With HSE06, we obtain for interstitial N in 4H-SiC [P63mc] (remark: a lower state may be missing; this method missed its lab check on levels) a zero phonon line (hole capture at charge -1) of 2.05 eV, a relaxation energy (hole capture at charge -1) of 1.33 eV, a mean phonon energy (hole capture at charge -1) of 62 meV and a classical barrier to nonradiative capture (hole capture at charge -1) of 0.09 eV.
With r²SCAN with HSE06 band edges, we obtain for a tantalum interstitial defect in polar orthorhombic hafnium oxide [No. 29] (remark: a lower state may be missing; an unsure finite-size correction) a zero phonon line (hole capture at charge +3) of 3.13 eV, a relaxation energy (hole capture at charge +3) of 1.58 eV, a mean phonon energy (hole capture at charge +3) of 49 meV, a classical barrier to nonradiative capture (hole capture at charge +3) of 0.38 eV and an emission width at 300 K (hole capture at charge +3) of 0.76 eV.
Calculations on interstitial Mo in ZrO2 [P42/nmc] with HSE06 (remark: a lower state may be missing; a charge may not be stable; this method missed its lab check on levels) yield a zero phonon line (electron capture at charge +3) of 3.03 eV, a relaxation energy (electron capture at charge +3) of 0.85 eV, a mean phonon energy (electron capture at charge +3) of 65 meV, a lower bound on the Huang Rhys factor (electron capture at charge +3) of 13.1, a classical barrier to nonradiative capture (electron capture at charge +3) of 1.39 eV and an emission peak if radiative (electron capture at charge +3) of 2.18 eV.
Calculations on a ruthenium interstitial defect in cassiterite (tin dioxide) with r²SCAN with HSE06 band edges (remark: a lower state may be missing; an unsure finite-size correction) yield a zero phonon line (hole capture at charge +2) of 1.76 eV, a relaxation energy (hole capture at charge +2) of 0.84 eV, a mean phonon energy (hole capture at charge +2) of 61 meV, a lower bound on the Huang Rhys factor (hole capture at charge +2) of 13.7, a classical barrier to nonradiative capture (hole capture at charge +2) of 0.25 eV and an emission width at 300 K (hole capture at charge +2) of 0.59 eV.
Calculations on a nitrogen interstitial defect in HZO (HfZrO₄) [No. 65] with DD-RSH-CAM (remark: a lower state may be missing; this method missed its lab check on levels) yield a zero phonon line (electron capture at charge 0) of 3.39 eV, a relaxation energy (electron capture at charge 0) of 2.18 eV, an emission peak if radiative (electron capture at charge 0) of 1.21 eV and an emission width at 300 K (electron capture at charge 0) of 0.92 eV.
With DD-RSH-CAM, we obtain for a boron substitutional on selenium in zinc selenide (ZnSe) a zero phonon line (electron capture at charge 0) of 1.69 eV, a relaxation energy (electron capture at charge 0) of 1.31 eV, a mean phonon energy (electron capture at charge 0) of 16 meV, a lower bound on the Huang Rhys factor (electron capture at charge 0) of 79.8 and a classical barrier to nonradiative capture (electron capture at charge 0) of 0.03 eV.
Calculations on interstitial Mg in alpha-Al2O3 [R-3c] with HSE06 (remark: a lower state may be missing; a charge may not be stable; this method missed its lab check on levels) yield a zero phonon line (hole capture at charge +1) of 7.70 eV, a relaxation energy (hole capture at charge +1) of 2.56 eV, a mean phonon energy (hole capture at charge +1) of 67 meV, a lower bound on the Huang Rhys factor (hole capture at charge +1) of 38.1, a classical barrier to nonradiative capture (hole capture at charge +1) of 2.59 eV and an emission peak if radiative (hole capture at charge +1) of 5.14 eV.
With HSE06, we obtain for a silver substitutional on silicon in alpha-quartz silica a zero phonon line (hole capture at charge -2) of 4.37 eV, a relaxation energy (hole capture at charge -2) of 0.95 eV, a mean phonon energy (hole capture at charge -2) of 92 meV, a lower bound on the Huang Rhys factor (hole capture at charge -2) of 10.4, a classical barrier to nonradiative capture (hole capture at charge -2) of 3.05 eV and an emission peak if radiative (hole capture at charge -2) of 3.41 eV.
With HSE06, we obtain for Ti on Ga's site in beta-Ga2O3 [C2/m] (on the 4i site with 6 O neighbours at a mean 2.00 Å) (remark: this method missed its lab check on levels) a zero phonon line (hole capture at charge 0) of 3.52 eV, a relaxation energy (hole capture at charge 0) of 1.06 eV, a mean phonon energy (hole capture at charge 0) of 75 meV, a lower bound on the Huang Rhys factor (hole capture at charge 0) of 14.1, a classical barrier to nonradiative capture (hole capture at charge 0) of 1.42 eV and an emission peak if radiative (hole capture at charge 0) of 2.46 eV.
Calculations on W on Nb's site in ferroelectric LiNbO3 [R3c] with DD-RSH-CAM (remark: a charge may not be stable) yield a zero phonon line (hole capture at charge 0) of 4.91 eV, a relaxation energy (hole capture at charge 0) of 1.22 eV, a mean phonon energy (hole capture at charge 0) of 89 meV, a lower bound on the Huang Rhys factor (hole capture at charge 0) of 13.6, a classical barrier to nonradiative capture (hole capture at charge 0) of 2.80 eV and an emission peak if radiative (hole capture at charge 0) of 3.69 eV.
With HSE06, we obtain for an aluminum substitutional on tungsten in 2H-tungsten diselenide (remark: not checked against measurements) a zero phonon line (electron capture at charge 0) of 0.98 eV, a relaxation energy (electron capture at charge 0) of 0.05 eV, an emission peak if radiative (electron capture at charge 0) of 0.93 eV and an emission width at 300 K (electron capture at charge 0) of 0.12 eV.
With HSE06, we obtain for a potassium substitutional on tungsten in tungstenite (tungsten disulfide) [No. 194] (remark: not converged with the cell's size; a lower state may be missing) a zero phonon line (hole capture at charge -2) of 0.80 eV, a relaxation energy (hole capture at charge -2) of 0.06 eV, an emission peak if radiative (hole capture at charge -2) of 0.74 eV and an emission width at 300 K (hole capture at charge -2) of 0.14 eV.
Calculations on an arsenic substitutional on oxygen in YAG (YAG) with DD-RSH-CAM (remark: this method missed its lab check on levels) yield a zero phonon line (hole capture at charge -1) of 5.09 eV, a relaxation energy (hole capture at charge -1) of 1.06 eV, a mean phonon energy (hole capture at charge -1) of 68 meV, a lower bound on the Huang Rhys factor (hole capture at charge -1) of 15.7, a classical barrier to nonradiative capture (hole capture at charge -1) of 3.81 eV and an emission peak if radiative (hole capture at charge -1) of 4.03 eV.
With r²SCAN with HSE06 band edges, we obtain for a nickel interstitial defect in magnesium oxide (MgO) (remark: a lower state may be missing) a zero phonon line (hole capture at charge 0) of 4.04 eV, a relaxation energy (hole capture at charge 0) of 1.54 eV, a mean phonon energy (hole capture at charge 0) of 63 meV, a lower bound on the Huang Rhys factor (hole capture at charge 0) of 24.3, a classical barrier to nonradiative capture (hole capture at charge 0) of 1.01 eV and an emission width at 300 K (hole capture at charge 0) of 0.80 eV.
With r²SCAN with HSE06 band edges, we obtain for F on As's site in zinc-blende AlAs [F-43m] a zero phonon line (electron capture at charge +2) of 1.18 eV, a relaxation energy (electron capture at charge +2) of 0.40 eV, a mean phonon energy (electron capture at charge +2) of 22 meV, a lower bound on the Huang Rhys factor (electron capture at charge +2) of 18.4, a classical barrier to nonradiative capture (electron capture at charge +2) of 0.38 eV and an emission width at 300 K (electron capture at charge +2) of 0.35 eV.
Calculations on a phosphorus substitutional on oxygen in hexagonal germanium dioxide with DD-RSH-CAM (remark: this method missed its lab check on levels) yield a zero phonon line (hole capture at charge -1) of 6.16 eV, a relaxation energy (hole capture at charge -1) of 0.98 eV, a mean phonon energy (hole capture at charge -1) of 66 meV, a lower bound on the Huang Rhys factor (hole capture at charge -1) of 14.9, a classical barrier to nonradiative capture (hole capture at charge -1) of 6.83 eV and an emission peak if radiative (hole capture at charge -1) of 5.18 eV.
With HSE06, we obtain for a molybdenum substitutional on tantalum in tantalum(V) nitride (Ta₃N₅) [No. 63] (8f site, 6-fold N coordination, ⟨d⟩ = 2.09 Å) a zero phonon line (hole capture at charge 0) of 1.67 eV, a relaxation energy (hole capture at charge 0) of 0.63 eV, a mean phonon energy (hole capture at charge 0) of 69 meV, a lower bound on the Huang Rhys factor (hole capture at charge 0) of 9.1, a classical barrier to nonradiative capture (hole capture at charge 0) of 0.42 eV and an emission peak if radiative (hole capture at charge 0) of 1.03 eV.
With r²SCAN with HSE06 band edges, we obtain for an arsenic substitutional on silicon in alpha-silicon nitride (Wyckoff 6c, CN = 4 (N), d_avg = 1.74 Å) (remark: this method missed its lab check on levels) a zero phonon line (electron capture at charge 0) of 3.15 eV, a relaxation energy (electron capture at charge 0) of 2.04 eV, a mean phonon energy (electron capture at charge 0) of 62 meV, a classical barrier to nonradiative capture (electron capture at charge 0) of 0.15 eV and an emission width at 300 K (electron capture at charge 0) of 0.92 eV.
With DD-RSH-CAM, we obtain for a carbon substitutional on nitrogen in boron nitride (BN) [No. 216] (remark: a charge may not be stable; a lower state may be missing; this method missed its lab check on levels) a zero phonon line (electron capture at charge 0) of 5.05 eV, a relaxation energy (electron capture at charge 0) of 0.77 eV, a mean phonon energy (electron capture at charge 0) of 138 meV, a lower bound on the Huang Rhys factor (electron capture at charge 0) of 5.6, a classical barrier to nonradiative capture (electron capture at charge 0) of 5.95 eV and an emission peak if radiative (electron capture at charge 0) of 4.28 eV.
Calculations on a manganese substitutional in silicon (Si) with HSE06 (remark: this method missed its lab check on levels) yield a zero phonon line (hole capture at charge -1) of 0.69 eV, a relaxation energy (hole capture at charge -1) of 0.13 eV, a mean phonon energy (hole capture at charge -1) of 39 meV, a lower bound on the Huang Rhys factor (hole capture at charge -1) of 3.2, a classical barrier to nonradiative capture (hole capture at charge -1) of 0.63 eV and an emission peak if radiative (hole capture at charge -1) of 0.56 eV.
Calculations on a tungsten interstitial defect in gallium phosphide (GaP) with DD-RSH-CAM (remark: a lower state may be missing; this method missed its lab check on levels) yield a zero phonon line (electron capture at charge +1) of 1.17 eV, a relaxation energy (electron capture at charge +1) of 0.17 eV, a mean phonon energy (electron capture at charge +1) of 28 meV, a lower bound on the Huang Rhys factor (electron capture at charge +1) of 6.0, a classical barrier to nonradiative capture (electron capture at charge +1) of 1.46 eV and an emission peak if radiative (electron capture at charge +1) of 1.00 eV.
With HSE06, we obtain for a rhenium substitutional on germanium in GeSi₃ [No. 115] (alloy with ordered site occupancies) (remark: this method missed its lab check on levels) a zero phonon line (electron capture at charge 0) of 0.59 eV, a relaxation energy (electron capture at charge 0) of 0.05 eV, an emission peak if radiative (electron capture at charge 0) of 0.53 eV and an emission width at 300 K (electron capture at charge 0) of 0.12 eV.
With HSE06, we obtain for a molybdenum substitutional on copper in cuprite cuprous oxide a zero phonon line (electron capture at charge +1) of 1.15 eV, a relaxation energy (electron capture at charge +1) of 0.04 eV, an emission peak if radiative (electron capture at charge +1) of 1.11 eV and an emission width at 300 K (electron capture at charge +1) of 0.10 eV.
Calculations on H on As's site in cubic BAs [F-43m] with r²SCAN with HSE06 band edges (remark: a lower state may be missing) yield a zero phonon line (hole capture at charge -1) of 0.93 eV, a relaxation energy (hole capture at charge -1) of 0.08 eV, a mean phonon energy (hole capture at charge -1) of 65 meV, a lower bound on the Huang Rhys factor (hole capture at charge -1) of 1.3, a classical barrier to nonradiative capture (hole capture at charge -1) of 2.20 eV and an emission width at 300 K (hole capture at charge -1) of 0.19 eV.
Calculations on a carbon substitutional on gallium in GaAl₇N₈ [No. 8] (alloy with ordered site occupancies) with HSE06 (remark: a charge may not be stable; this method missed its lab check on levels) yield a zero phonon line (hole capture at charge 0) of 3.87 eV, a relaxation energy (hole capture at charge 0) of 1.46 eV, a mean phonon energy (hole capture at charge 0) of 74 meV, a lower bound on the Huang Rhys factor (hole capture at charge 0) of 19.7, a classical barrier to nonradiative capture (hole capture at charge 0) of 0.99 eV and an emission peak if radiative (hole capture at charge 0) of 2.41 eV.
With HSE06, we obtain for a carbon substitutional on nitrogen in aluminum nitride (AlN) (remark: not checked against measurements) a zero phonon line (electron capture at charge 0) of 3.93 eV, a relaxation energy (electron capture at charge 0) of 0.87 eV, a mean phonon energy (electron capture at charge 0) of 82 meV, a lower bound on the Huang Rhys factor (electron capture at charge 0) of 10.7, a classical barrier to nonradiative capture (electron capture at charge 0) of 2.68 eV and an emission peak if radiative (electron capture at charge 0) of 3.06 eV.
With r²SCAN with HSE06 band edges, we obtain for interstitial C in wurtzite ZnO [P63mc] (remark: a lower state may be missing) a zero phonon line (hole capture at charge +1) of 1.47 eV, a relaxation energy (hole capture at charge +1) of 0.88 eV, a mean phonon energy (hole capture at charge +1) of 88 meV and a classical barrier to nonradiative capture (hole capture at charge +1) of 0.10 eV.
Calculations on a boron interstitial defect in B-tantalum pentoxide with DD-RSH-CAM (remark: a lower state may be missing; a less sure level; this method missed its lab check on levels) yield a zero phonon line (hole capture at charge +2) of 4.72 eV, a relaxation energy (hole capture at charge +2) of 0.93 eV, a mean phonon energy (hole capture at charge +2) of 93 meV, a lower bound on the Huang Rhys factor (hole capture at charge +2) of 9.9, a classical barrier to nonradiative capture (hole capture at charge +2) of 3.88 eV and an emission peak if radiative (hole capture at charge +2) of 3.79 eV.
Calculations on a zinc substitutional on gallium in gallium nitride (GaN) with HSE06 (remark: not checked against measurements) yield a zero phonon line (electron capture at charge 0) of 2.91 eV, a relaxation energy (electron capture at charge 0) of 0.35 eV, a mean phonon energy (electron capture at charge 0) of 60 meV, a lower bound on the Huang Rhys factor (electron capture at charge 0) of 5.8, a classical barrier to nonradiative capture (electron capture at charge 0) of 4.72 eV and an emission peak if radiative (electron capture at charge 0) of 2.56 eV.
Calculations on a tantalum substitutional on barium in tetragonal barium titanate [No. 99] with HSE06 (remark: the perfect host is probably unstable at 0 K) yield a zero phonon line (hole capture at charge +2) of 3.06 eV, a relaxation energy (hole capture at charge +2) of 1.07 eV, a mean phonon energy (hole capture at charge +2) of 80 meV, a lower bound on the Huang Rhys factor (hole capture at charge +2) of 13.4, a classical barrier to nonradiative capture (hole capture at charge +2) of 0.92 eV and an emission peak if radiative (hole capture at charge +2) of 1.99 eV.
Calculations on interstitial Cr in B4C [Cm] with HSE06 (remark: a lower state may be missing; this method missed its lab check on levels) yield a zero phonon line (electron capture at charge +2) of 2.62 eV, a relaxation energy (electron capture at charge +2) of 0.20 eV, a mean phonon energy (electron capture at charge +2) of 90 meV, a lower bound on the Huang Rhys factor (electron capture at charge +2) of 2.2, a classical barrier to nonradiative capture (electron capture at charge +2) of 7.32 eV and an emission peak if radiative (electron capture at charge +2) of 2.42 eV.
With DD-RSH-CAM, we obtain for a rhenium substitutional on lanthanum in A-lanthanum oxide a zero phonon line (electron capture at charge +3) of 3.18 eV, a relaxation energy (electron capture at charge +3) of 1.52 eV, a mean phonon energy (electron capture at charge +3) of 80 meV, a lower bound on the Huang Rhys factor (electron capture at charge +3) of 18.9, a classical barrier to nonradiative capture (electron capture at charge +3) of 0.46 eV and an emission peak if radiative (electron capture at charge +3) of 1.67 eV.